Computed values

- GeC₃O₈ (C2, #5), (001) in-plane biaxial strain of +4.5%, no out-of-plane cell relaxation: DFT (r2SCAN) calculated minimum vertical band gap 4.850 eV
- MgCd₃ZnTe₅ (Cm, #8): DFT (r2SCAN) calculated minimum vertical band gap 1.633 eV
- Mg₂ZnO₃ (P3̄m1, #164), -1.2% (0001) biaxial strain: DFT (PBE) calculated minimum vertical band gap 3.574 eV
- zirconium molybdate, 2D sheet: HSE06@PBE calculated minimum vertical band gap 5.171 eV
- InGa₃Al₂N₆ (P4̄m2, #115), -1.5% (110) biaxial strain: DFT (LDA) calculated minimum vertical band gap 1.571 eV
- Sn₂Pt₂S₇Se (P3m1, #156): hybrid DFT (HSE06) calculated minimum vertical band gap 1.936 eV
- wurtzite tin carbide, -0.75% (0001) biaxial strain: GW (G0W0@PBE) calculated minimum vertical band gap 1.276 eV
- CaCdZnS₃ (P3m1, #156): hybrid DFT (HSE06) calculated minimum vertical band gap 2.419 eV